Formula & Space group & Case & Theory & Remark & Result \\
\hline
Zr2TiSiO8 & Cmm2, orthorhombic & Vac_{Ti}⁰, 48-atom host supercell, chemical potentials taken from the elemental phases & r2SCAN+D3(BJ) & - & formation energy 15.28 eV \\
MoGa3 & P42/mnm, tetragonal & Zn_{Ga} (3-fold site), 1/24 substitution & LDA & doubtful: it includes the strain energy of another functional's geometry & energy of substitution 0.76 eV \\
(101) ordered Mg0.2Zn0.8Zr surface & P4/mmm, tetragonal & 6.5 Å thick layer & HSE06 & - & work function Φ 3.85 eV \\
(10-10) FeCo3Pd2 surface & P-3m1, trigonal & 4.5 Å thick layer & HSEsol & - & calculated energy gap 0.00 eV \\
Pd4Ag & C2/m, monoclinic & - & HSE06 & - & mean density of states in a window of roughly ±0.4 eV centred on EF 0.982 states/eV per atom \\
Ti2Cu3Ga & P2/m, monoclinic & - & r2SCAN & - & volume 13.9 A^3/atom \\
(010) K2CaSn2S4 surface & C2/m, monoclinic & 4.0 Å thick layer & r2SCAN & - & E_surf 0.29 J/m² \\
CaLa2Cu3 & P4/mmm, tetragonal & - & LDA & - & mean density of states in a window of roughly ±0.2 eV centred on EF 0.902 states/eV per atom \\